Simulation summary

r2SCAN gives trigonal Nb3Fe8Rh (#156) a field gradient Vzz (Rh) of -0.17 ×10²¹ V/m² and a field gradient's asymmetry (Rh) of 0.00.
r2SCAN predicts that Ti2CrNi (P4/mmm) has a field gradient Vzz (Ti) of 1.15 ×10²¹ V/m², a field gradient's asymmetry (Ti) of 0.00, a quadrupole coupling size (Ti) of 6.89 MHz, a highest NQR line (Ti) of 1.48 MHz, a field gradient Vzz (Cr) of 3.25 ×10²¹ V/m² and a field gradient's asymmetry (Cr) of 0.00.
r2SCAN gives tetragonal La2Ir3CuGa4 (#115) a field gradient Vzz (La) of 5.33 ×10²¹ V/m², a field gradient's asymmetry (La) of 0.64, a quadrupole coupling size (La) of 26.6 MHz, a highest NQR line (La) of 5.44 MHz, a field gradient Vzz (Cu) of 4.45 ×10²¹ V/m² and a field gradient's asymmetry (Cu) of 0.00.
r2SCAN gives hexagonal La3Ni2RhSn3 (#189) a field gradient Vzz (La) of 9.20 ×10²¹ V/m², a field gradient's asymmetry (La) of 0.10, a quadrupole coupling size (La) of 45.8 MHz, a highest NQR line (La) of 9.81 MHz, a field gradient Vzz (Ni) of 9.66 ×10²¹ V/m² and a field gradient's asymmetry (Ni) of 0.00.
r2SCAN predicts that rhombohedral Ca2Al3Sn (#166) has a field gradient Vzz (Ca) of -0.20 ×10²¹ V/m², a field gradient's asymmetry (Ca) of 0.00, a quadrupole coupling size (Ca) of 0.202 MHz, a highest NQR line (Ca) of 0.043 MHz, a field gradient Vzz (Al) of 1.90 ×10²¹ V/m² and a field gradient's asymmetry (Al) of 0.74.
r2SCAN+rVV10 gives orthorhombic BaSrMgAsP (#36) a field gradient Vzz (Ba) of 11.6 ×10²¹ V/m², a field gradient's asymmetry (Ba) of 0.43, a quadrupole coupling size (Ba) of 66.0 MHz, a highest NQR line (Ba) of 34.0 MHz, a field gradient Vzz (Sr) of 6.39 ×10²¹ V/m² and a field gradient's asymmetry (Sr) of 0.32.
r2SCAN gives Cu5Au6As (Immm) a field gradient Vzz (As) of 5.79 ×10²¹ V/m², a field gradient's asymmetry (As) of 0.19, a quadrupole coupling size (As) of 43.5 MHz and a highest NQR line (As) of 21.9 MHz.
r2SCAN predicts that Y4GaGeN (Cmcm) has a field gradient Vzz (Ga) of -3.31 ×10²¹ V/m², a field gradient's asymmetry (Ga) of 0.04, a quadrupole coupling size (Ga) of 13.7 MHz, a highest NQR line (Ga) of 6.85 MHz, a field gradient Vzz (Ge) of -5.73 ×10²¹ V/m² and a field gradient's asymmetry (Ge) of 0.01.
r2SCAN predicts that rhombohedral VMoMnFeAl (#160) has a field gradient Vzz (Fe) of 0.35 ×10²¹ V/m², a field gradient's asymmetry (Fe) of 0.00, a field gradient Vzz (Al) of -0.59 ×10²¹ V/m², a field gradient's asymmetry (Al) of 0.00, a quadrupole coupling size (Al) of 2.09 MHz and a highest NQR line (Al) of 0.628 MHz.
r2SCAN+U predicts that monoclinic SrCuPdF6 (#5) has a field gradient Vzz (Sr) of -2.56 ×10²¹ V/m², a field gradient's asymmetry (Sr) of 0.14, a quadrupole coupling size (Sr) of 18.9 MHz, a highest NQR line (Sr) of 3.14 MHz, a field gradient Vzz (Cu) of 29.9 ×10²¹ V/m² and a field gradient's asymmetry (Cu) of 0.02.
r2SCAN gives Ag2Au4Ga3 (Cmce) a field gradient Vzz (Ag) of -3.88 ×10²¹ V/m² and a field gradient's asymmetry (Ag) of 0.08.
r2SCAN gives orthorhombic BaRu2Xe5F22 (#69) a field gradient Vzz (Ba) of 4.20 ×10²¹ V/m², a field gradient's asymmetry (Ba) of 0.79, a quadrupole coupling size (Ba) of 24.0 MHz, a highest NQR line (Ba) of 13.2 MHz, a field gradient Vzz (Ru) of 2.92 ×10²¹ V/m² and a field gradient's asymmetry (Ru) of 0.02.
r2SCAN predicts that rhombohedral SrNiSi2 (#166) has a field gradient Vzz (Sr) of 0.21 ×10²¹ V/m², a field gradient's asymmetry (Sr) of 0.00, a quadrupole coupling size (Sr) of 1.55 MHz, a highest NQR line (Sr) of 0.258 MHz, a field gradient Vzz (Ni) of -1.18 ×10²¹ V/m² and a field gradient's asymmetry (Ni) of 0.00.
r2SCAN+rVV10 gives orthorhombic Rb4ClF3 (#65) a field gradient Vzz (Cl) of 0.55 ×10²¹ V/m², a field gradient's asymmetry (Cl) of 0.86, a quadrupole coupling size (Cl) of 1.08 MHz and a highest NQR line (Cl) of 0.604 MHz.
r2SCAN predicts that monoclinic LaRuZn2 (#11) has a field gradient Vzz (La) of 12.5 ×10²¹ V/m², a field gradient's asymmetry (La) of 0.34, a quadrupole coupling size (La) of 62.3 MHz, a highest NQR line (La) of 13.2 MHz, a field gradient Vzz (Ru) of 13.9 ×10²¹ V/m² and a field gradient's asymmetry (Ru) of 0.20.
r2SCAN predicts that tetragonal SrLaMg2Ni (#123) has a field gradient Vzz (Ni) of 15.3 ×10²¹ V/m², a field gradient's asymmetry (Ni) of 0.00, a quadrupole coupling size (Ni) of 59.9 MHz and a highest NQR line (Ni) of 30.0 MHz.
r2SCAN gives tetragonal NaBiMoO4(SO4) (#82) a field gradient Vzz (S) of 0.80 ×10²¹ V/m², a field gradient's asymmetry (S) of 0.00, a quadrupole coupling size (S) of 1.35 MHz and a highest NQR line (S) of 0.673 MHz.
r2SCAN+rVV10 predicts that rhombohedral SrCdBiI (#166) has a field gradient Vzz (Bi) of -2.83 ×10²¹ V/m², a field gradient's asymmetry (Bi) of 0.00, a quadrupole coupling size (Bi) of 28.9 MHz, a highest NQR line (Bi) of 4.81 MHz, a field gradient Vzz (I) of -3.22 ×10²¹ V/m² and a field gradient's asymmetry (I) of 0.00.
r2SCAN gives orthorhombic Y2Co2SnC (#71) a field gradient Vzz (Sn) of -20.0 ×10²¹ V/m², a field gradient's asymmetry (Sn) of 0.45, a field gradient Vzz (C) of -3.75 ×10²¹ V/m² and a field gradient's asymmetry (C) of 0.06.
r2SCAN+rVV10 predicts that trigonal WMo3Te4Se4 (#156) has a field gradient Vzz (W) of -14.5 ×10²¹ V/m² and a field gradient's asymmetry (W) of 0.00.
r2SCAN gives monoclinic Ag2Ga2TeS3 (#5) a field gradient Vzz (Ag) of 5.04 ×10²¹ V/m², a field gradient's asymmetry (Ag) of 0.44, a field gradient Vzz (Ga) of 0.47 ×10²¹ V/m², a field gradient's asymmetry (Ga) of 0.74, a quadrupole coupling size (Ga) of 1.95 MHz and a highest NQR line (Ga) of 1.06 MHz.
r2SCAN predicts that orthorhombic PdPt5Sn2 (#55) has a field gradient Vzz (Pd) of -8.37 ×10²¹ V/m², a field gradient's asymmetry (Pd) of 0.09, a quadrupole coupling size (Pd) of 134 MHz and a highest NQR line (Pd) of 40.0 MHz.
r2SCAN predicts that hexagonal TaVB4 (#191) has a field gradient Vzz (Ta) of 10.5 ×10²¹ V/m², a field gradient's asymmetry (Ta) of 0.04, a quadrupole coupling size (Ta) of 808 MHz, a highest NQR line (Ta) of 173 MHz, a field gradient Vzz (V) of 1.10 ×10²¹ V/m² and a field gradient's asymmetry (V) of 0.44.
r2SCAN+U predicts that LiYMo3O8 (P3m1) has a field gradient Vzz (Mo) of -14.8 ×10²¹ V/m², a field gradient's asymmetry (Mo) of 0.24, a quadrupole coupling size (Mo) of 7.88 MHz and a highest NQR line (Mo) of 2.34 MHz.